First-principles data

Al2PAs (Pmc21), at 4 GPa by PET-MAD-S 1.6 (machine-learned potential) → volume 21 Å³ per atom
V₂RuTa₃N₆ (P-6, no. 174) by PBEsol+DMFT → largest lasting moment of a d shell in the paramagnet 0.347 μB, largest instantaneous moment of a d shell 1.715 μB, mass enhancement of the quasiparticles 1.286
NiPtS₄ (P2/m, no. 10) by OFR2 → density of states within about 0.2 eV of the Fermi level 0.282 states/eV per atom
W3Te4 (P63/m) by SOGGA → calculated band gap 0.0 eV
NbTaCd₄N₆ (C2, no. 5) by PBEsol → elastic Debye temperature 285.9 K
Hg₄SnSe₂Te₃ (Cm, no. 8) by r²SCAN → density of states within about 0.2 eV of the Fermi level 0.190 states/eV per atom
In₈AgCuAu₂ (I4/mmm, no. 139) by MACE-MPA-0 (machine-learned potential) → formation energy -0.1 eV per atom
PbTiMg₂ (C2/m, no. 12) by HISS → volume 21 Å³ per atom
Mo₅Si (Cmmm, no. 65) by RPA@r2SCAN → formation energy 0.0 eV per atom
Hf5Pd (P4/mmm) by r2SCAN-L → calculated band gap 0.0 eV
SrCa2S3 (P-3m1) by HSE06 → electron effective mass 0.40 electron masses
AlInCu₂Ni₂Ti₂ (P-4m2, no. 115) by PBEsol → calculated band gap 0.0 eV